Computed values

[DFT-r2SCAN] platinum aluminum silicide (Pt5AlSi) (P4/mmm), neutral Si-site vacancy, 28-site supercell, all Δμ = 0 relative to the elemental phases (remark: doubtful): defect formation energy = 4.43 eV
[DFT-PBEsol] barium lanthanum rhodium oxide (Ba2LaRhO6) (Fm-3m): volume = 15.3 Å³ per atom
[DFT-r2SCAN] Sr3Zn2Sn4 (C2/m), (110) surface, 8.7 Å film: surface energy = 0.62 J/m²
[DFT-HSE06] Ti2Ni2Al (P4/mbm) (remark: doubtful: it includes the strain energy of another functional's geometry): energy of formation = -0.52 eV per atom
[SevenNet-l3i5 (machine-learned potential)] Ti5Ta (P-62m), Mo substituting for Ta, 1 in 6: substitution energy = -0.63 eV
[rVV10] intermetallic Ba2MgAg3Sn4 (C222), Bi substituting for Sn (site 1 of 3), on 1 of 12 sublattice sites: density of states within about 0.4 eV of the Fermi level = 0.433 states/eV per atom
[PET-OMAD-S (machine-learned potential)] intermetallic MgZrRh (P4/nmm): energy of formation = -0.52 eV per atom
[r²SCAN+SOC] strontium zirconium aluminum oxide (Sr3ZrAl2O9) (P-3m1), Zn substituting for Al, on 1 of 4 sublattice sites: substitution energy = 6.77 eV
[DFT-HSE06] niobium platinum germanide (NbPtGe) (Pnma), (001)-oriented surface, slab thickness = 11.2 Å: density of states within about 0.2 eV of the Fermi level = 0.450 states/eV per atom
[r²SCAN+rVV10] KLaYMnO5 (Imm2): density of states within about 0.4 eV of the Fermi level = 0.172 states/eV per atom, spin polarisation near the Fermi level = 100 %, largest spin moment on one atom = 3.482 μB
[DFT-PBEsol] intermetallic Sr4PdZn3 (Pmm2), neutral Zn-site vacancy (site 1 of 3), supercell of 32 atoms: density of states within about 0.4 eV of the Fermi level = 0.686 states/eV per atom
[DFT-r2SCAN] intermetallic Nb5Bi (Cmmm): lattice constant a = 4.645 Å, lattice constant b = 13.87 Å, lattice constant c = 3.543 Å, density = 9.802 g/cm³, mean distance to the nearest neighbour = 2.867 Å, shortest distance between two atoms = 2.853 Å
[DFT-HSE06] Ti3Pt3Ge2Si (Imm2) (remark: doubtful: it includes the strain energy of another functional's geometry): energy of formation = -1.07 eV per atom
[PBEsol+U] yttrium bismuth vanadium oxide (YBiV2O8) (I-4m2), H substituting for O (site 2 of 2), doped with 12.5% hydrogen: net spin moment of the cell = 1 μB, largest spin moment on one atom = 0.948 μB
[DFT-r2SCAN] GdAgGe (P-62m): net moment = 2.35 μB per atom
[DFT-HSE06] niobium molybdenum rhenium selenide (Nb2MoReSe8) (Pmm2), neutral Re on the Se site (site 2 of 4), supercell of 24 atoms: density of states within about 0.4 eV of the Fermi level = 0.226 states/eV per atom
[DFT-r2SCAN] metacinnabar (HgS), Pd substituting for Hg, on 1 of 16 sublattice sites: lattice constant a = 5.900 Å, mean distance from the doped site to its 4 nearest neighbours = 2.391 Å, change in volume per atom = -1.423 %
[AM05] scandium tungsten antimonide (Sc6WSb2) (P31m), neutral Sb-site vacancy, supercell of 27 atoms: computed gap between filled and empty levels = 0.000 eV
[DFT-PBEsol] cobalt nickel arsenide (Co2Ni3As2), slab cut parallel to the (010) plane, roughly 11 angstroms thick, using the ordered phase's crystallographic axes, outermost cobalt atoms replaced by manganese: density of states within about 0.2 eV of the Fermi level = 0.800 states/eV per atom, spin polarisation near the Fermi level = -2.44 %, largest spin moment on one atom = 3.316 μB
[DFT-r2SCAN] rock-salt CaO, Sc substituting for Ca, doped with 6.25% scandium (remark: doubtful: the moment doesn't fit the electron count, so bands are partly filled on this k-mesh): net spin moment of the cell = 0.778 μB, largest spin moment on one atom = 0.148 μB
[SCAN+rVV10] francium silver gold chloride (Fr2AgAuCl6) (I4/mmm), (100)-oriented surface, slab thickness = 14.5 Å (remark: doubtful: it includes the strain energy of another functional's geometry): surface energy = 0.22 J/m²
[WC] intermetallic PdNiCu2 (R-3m), (10-10)-oriented surface, slab thickness = 5.2 Å (remark: doubtful): work function = 4.68 eV
[TM] IrSbP (P21/c), (010)-oriented surface, slab thickness = 9.3 Å (remark: doubtful: it includes the strain energy of another functional's geometry): surface energy = 1.59 J/m²
[HISS] calcium gold arsenide (CaAuAs) (P63mc), (11-20)-oriented surface, slab thickness = 11.0 Å: ionization potential = 4.30 eV